Calculated properties

GGA-PBEsol gives SnSi5Ge6 in C2 (ε_[010] = +1%, uniaxial) a m_e* of 0.26 m_e.
PBE+D3(BJ) gives Rb2K2Se3S3 in Cm a m_e* of 0.49 m_e.
revPBE gives Ga2AlP3 in Cmc21 (+2.4% (100) biaxial strain, out-of-plane dimension fixed) a m_e* of 0.35 m_e.
PBE+D3(BJ) predicts that Tl4Ga4S3Se5 in P3m1 ((0001)-plane biaxial strain: -2%) has a m_e* of 0.07 m_e.
GGA-PBE gives SnGeSiN4 in Pm (+1.8% shear strain between [010] and [001]) a m_e* of 0.26 m_e.
r2SCAN+D3(BJ)-ATM gives HfSnO4 in Pmma ((100)-plane biaxial strain: -3%) a m_e* of 0.74 m_e.
r²SCAN predicts that ordered InP0.8As0.2 in I-4m2 has a m_e* of 0.06 m_e.
r2SCAN+rVV10 gives Hf2ZrGeO8 in Amm2 a m_e* of 0.74 m_e.
r2SCAN+D3(BJ) predicts that ScSbTe3 in P3m1 (remark: doubtful) has a m_e* of 1.77 m_e.
GGA-PBE gives Sn2GeSi3N8 in C2 (+1.6% biaxial strain in the (001) plane) a m_e* of 0.26 m_e.
PW91 predicts that rhombohedral tetraaluminium tricarbide in R-3m ((0001)-plane biaxial strain: -1.6%) has a m_e* of 0.35 m_e.
GGA-PBE predicts that LuCuSSe in I41md has a m_e* of 0.20 m_e.